Calculated properties

(101) Y5Sc4In4 surface [I4/m, No. 87], film 13.2 angstroms in thickness | DFT (LDA) (remark: doubtful: it includes the strain energy of another functional's geometry) | surface energy γ: 1.37 J/m²
InGaSeTe, I substituting for Se in a sheet, 1 in 9 | DFT-HSE06 | computed widest gap in the density of states around E_F: 1.110 eV | cell spin magnetic moment: 1 μ_B | maximum local spin moment: 0.055 μ_B
HgGeS [Pmn2_1, No. 31] | optB88-vdW | computed E_g: 0.00 eV
Y4TaN5 [I4, No. 79], As(N) (6-fold site), 1 in every 20 substituted | DFT-r2SCAN | average DOS within approximately ±0.4 eV of the Fermi level: 0.233 states/eV per atom
(101) Hf4SnGe surface [P4/mcc, No. 124], film 4.2 angstroms in thickness | DFT-r2SCAN | surface energy γ: 1.78 J/m²
Ba4CoNi3Ga8 [Cm] | DFT-HSE06 (remark: doubtful: it includes the strain energy of another functional's geometry) | E_mix (ref. BaNiGa2 and BaCoGa2, both Cmcm): -0.788 meV atom⁻¹
LaHCl2 [R3m, No. 160], 2D sheet, layer count 2 | r²SCAN+D3(BJ)-ATM+SOC | VBM depth below vacuum: 7.91 eV
PbCdS2 [Cm, No. 8], Bi(Pb) (site 2 of 3), 8.33% Bi doping | DFT-r2SCAN | unit cell dimension a: 21.01 angstrom | unit-cell edge length b: 4.027 angstrom | c-axis lattice parameter: 7.023 angstrom | mean distance between the dopant and its 6 nearest neighbours: 2.826 angstrom | change in average atomic volume: 0.094 %
Ga4Al3P3As4 [Cm, No. 8], As(Al) (q = 0) (next to 1 As and 3 P), 28-atom supercell, referenced to the pure elements | DFT-HSE06 | E_f: 3.10 eV
CoNiAgSb4 [C2/m, No. 12] | DFT-r2SCAN | average DOS within approximately ±0.4 eV of the Fermi level: 0.492 states/eV per atom
SrAuZn2Ga [I4mm, No. 107], Ga(i) (q = 0), 25 atoms/cell | r²SCAN+SOC | average DOS within approximately ±0.4 eV of the Fermi level: 0.351 states/eV per atom
Ti2W3C2N3 [P3m1, No. 156] | BLYP (remark: doubtful) | maximum local spin moment: 0.003 μ_B